BiMgLi3Se [R3m], donors: 10, acceptors: 10, bias: 0.3 by HSE06 with spin-orbit coupling -> calculated smallest vertical gap relative to the band gap Eg 0.09 eV, conduction-band density of states mass md* on the n-type side 0.80 m0